{"compound": "Ga3In3AuGe2", "space_group": "P-62m", "method": "r2SCAN", "R(450 nm) [%]": 81, "R(550 nm) [%]": 82, "R(633 nm) [%]": 80, "R(650 nm) [%]": 80}
{"compound": "BiIn2", "space_group": "Cmcm", "method": "r²SCAN+rVV10", "R(450 nm) [%]": 80, "R(550 nm) [%]": 76, "R(633 nm) [%]": 73, "R(650 nm) [%]": 73}
{"compound": "Ti2MnCoIr2Ga2", "space_group": "P-4m2", "method": "r2SCAN", "R(450 nm) [%]": 50, "R(550 nm) [%]": 46, "R(633 nm) [%]": 44, "R(650 nm) [%]": 45}
{"compound": "Hf3Zn2Ga2", "space_group": "Immm", "method": "r2SCAN", "R(450 nm) [%]": 43, "R(550 nm) [%]": 44, "R(633 nm) [%]": 47, "R(650 nm) [%]": 48}